Simulation summary

We ran GGA-PBE on monoclinic MgHfSi₂O₇ in C2 ((010) biaxial strain, ε = -1.2%) and found that its V/N is 11.6 Å³ per atom.
When AlInPAs in R3m (+0.8% biaxial strain in the (11-20) plane) is calculated with GGA-PBE, the V/N is 25.2 Å³ per atom.
When Hf2SnSiO8 in I-4m2 is calculated with GGA-PBEsol, the V/N is 11.9 Å³ per atom.
We ran SevenNet-l3i5 (machine-learned potential) on orthorhombic strontium tantalum niobium oxide SrTaNb₂O₆ in Amm2 (ε_[001] = -0.8%, uniaxial) and found that its V/N is 13.1 Å³ per atom.
When CuAu-ordered Ga2AsSb in P-4m2 (+2.4% biaxial strain in the (001) plane) is calculated with r²SCAN, the V/N is 26.4 Å³ per atom.
We ran r²SCAN on AlBN2 in P3m1 (+1.5% biaxial strain in the (0001) plane) and found that its V/N is 8.4 Å³ per atom.
When orthorhombic Ga₂SiO₅ in Pnma is calculated with PBE+D4, the V/N is 11.5 Å³ per atom.
We ran GGA-PBEsol on monoclinic bismuth antimonide BiSb in P2₁/m and found that its V/N is 32.4 Å³ per atom.